Computed values

Calculations on Au2Ni4In2BC (I4/mmm, no. 139) with PBEsol (remark: without LO-TO splitting) yield an ω_max(Γ) of 713 cm^-1.